{"compound": "Be2Zn3Se4Te", "space_group": "R3m, rhombohedral", "method": "DFT (PBEsol)", "V/N [Å^3/atom]": 21.2}
{"compound": "Na2LaBiSe2S2", "space_group": "P2/m", "method": "DFT (r2SCAN)", "V/N [Å^3/atom]": 26.3}
{"compound": "ZrPtPdAu", "space_group": "Pmmm", "method": "hybrid DFT (HSE06)", "remark": "doubtful: it relaxed to a cell whose proportions differ from the given one's by over 8%", "V/N [Å^3/atom]": 16.8}
{"compound": "zinc-blende ZnSe", "system": "ε_[110] = +1.5%, uniaxial", "method": "mBEEF", "calculated energy gap [eV]": 1.91, "measured": "ZnSe (F-43m): band gap = 2.7 eV (p-type)"}
{"compound": "LiScAuAl", "space_group": "F-43m, cubic", "method": "AM05", "V/N [Å^3/atom]": 16.2}
{"compound": "In2SnPb", "space_group": "I-4m2", "system": "-1% uniaxial strain along [010]", "method": "DFT-LDA", "V/N [Å^3/atom]": 26.2}
{"compound": "In2Ga2PSb3", "space_group": "R3m", "method": "DFT-LDA", "ΔH_f [eV atom⁻¹]": -0.12}
{"compound": "In4Bi3P", "space_group": "P-43m, cubic", "method": "DFT (r2SCAN)", "Hill shear modulus [GPa]": 18.33, "Hill Young's modulus E_H [GPa]": 47.89, "highest zone-center phonon frequency of the computed cell [cm⁻¹]": 261.2, "mixing energy relative to InP and InBi in the F-43m structure [meV per atom]": 55.17, "VRH Poisson's ratio": 0.306, "polycrystalline longitudinal sound velocity [km s⁻¹]": 3.145}
{"compound": "ordered In0.8Ga0.2As0.2Sb0.8", "space_group": "R3m, rhombohedral", "method": "hybrid DFT (HSE06)", "density of states within about 0.2 eV of the Fermi energy [states/eV per atom]": 0.021}
{"compound": "ordered Ta0.5Nb0.5Bi", "space_group": "Pmm2, orthorhombic", "system": "+2% equibiaxial strain in (010), other strain components zero", "method": "DFT (r2SCAN)", "remark": "without LO-TO splitting", "highest Γ-point phonon frequency [cm⁻¹]": 190}
{"compound": "Ti2VNi", "space_group": "P4/mmm, tetragonal", "method": "HISS", "remark": "without LO-TO splitting", "highest Γ-point phonon frequency [cm⁻¹]": 321}
{"compound": "KRbS", "space_group": "P63/mmc", "method": "DFT-LDA", "CBM effective mass [mₑ]": 0.28}
{"compound": "Fr2Cs3HBr4", "space_group": "Cm, monoclinic", "method": "AM05", "remark": "doubtful: it includes the strain energy of another functional's geometry", "mixing energy relative to Fr5HBr4 and Cs5HBr4 in the I4/m structure [meV per atom]": 0.626}
{"compound": "PbCd3Se3S", "space_group": "Cm, monoclinic", "method": "DFT (r2SCAN)", "ρ [g/cm³]": 5.604, "avg. NN distance r_NN [Å]": 2.626, "unit cell dimension a [Å]": 8.817, "b lattice parameter [Å]": 8.746, "unit-cell parameter c [Å]": 7.402, "lattice angle β of the conventional cell [°]": 122.4}
{"compound": "Ta2Pt", "space_group": "I4/mmm", "method": "DFT (r2SCAN)", "V/N [Å^3/atom]": 16.9}
{"compound": "Pb3HgSe2Te2", "space_group": "R-3m", "method": "rev-vdW-DF2", "remark": "doubtful: the gap is so narrow that the bands may be inverted", "CBM effective mass [mₑ]": 0.16}